{"formula": "atomic N adsorbed on amorphous SiO2 with 4.1 F per nm²", "case": "areal density of adsorbates: 0.69 nm⁻²", "xc": "HSE06-D3//r2SCAN+rVV10", "remark": "not checked against measurements; distant slab atoms move, so it may depend on the cell's size; one small patch, and a learned potential made the glass; the surface is metastable, as it has a lower form; a bond of the surface opens", "adsorption energy (negative if bound) [eV]": -0.86, "adsorption energy (against half a free N2 molecule) [eV]": 4.05}
{"formula": "SiMe3(NMe2) adsorbed on aminated monoclinic HfO2(001), with 3.8 bridging NH2 and 3.8 bridging OH per nm²", "case": "molecular adsorption, coverage 0.95 nm⁻²", "xc": "rev-vdW-DF2//r2SCAN+rVV10", "remark": "not checked against measurements; the surface is metastable, as it has a lower form", "adsorption energy (negative if bound) [eV]": -0.60}
{"formula": "Ti(OMe)4 adsorbed on fluorinated α-Al2O3(0001), with 15.3 bridging F per nm²", "case": "molecular adsorption, coverage 0.73 nm⁻²", "xc": "rev-vdW-DF2//r2SCAN+rVV10", "remark": "not checked against measurements; counts from the monomer, though the vapour can be largely dimers", "adsorption energy (negative if bound) [eV]": -0.44}
{"formula": "(2,4-dimethylpentadienyl)(ethylcyclopentadienyl)ruthenium adsorbed on Si(100)-(2×1), with one OH and one H on each dimer, and every OH on the same side of the row", "case": "molecular adsorption, coverage 0.85 nm⁻²", "xc": "RPBE-D3//r2SCAN+rVV10", "remark": "not checked against measurements", "adsorption energy (negative if bound) [eV]": -0.86}
{"formula": "SiH4 adsorbed on W(110), with half a layer of O in threefold hollows (2×1)", "case": "coverage 0.88 per nm², intact", "xc": "vdW-DF2", "remark": "not checked against measurements; at best metastable, as a reacted form is lower in r2SCAN+rVV10", "adsorption energy (negative if bound) [eV]": -0.23}